Calculated properties

formula	space group	theory	shear modulus (Hill average) [GPa]	Young's modulus (Hill average) [GPa]	elastic constant C11 [GPa]	elastic constant C12 [GPa]	elastic constant C13 [GPa]	elastic constant C33 [GPa]
CoAs<sub>2</sub>O<sub>6</sub>	P-31m	SevenNet-l3i5 (machine-learned potential)	61.91	162.1	297.5	144.3	65.86	190.3